Computed values

With RPBE//rev-vdW-DF2, we obtain for the reaction Ru(acac)3* → Ru(CH3C(O)CC(CH3)O)(acac)2* + H* on Al-terminated RuAl(100) precovered with 1.9 CH3CH(CH2)CH3 per nm² (1.61 nm² cell, acac: acetylacetonate) an activation energy (Ea) relative to the adsorbed reactant state of 2.44 eV and a coverage-induced shift of the transition-state energy from its clean-surface value, both relative to the gas phase of 0.16 eV.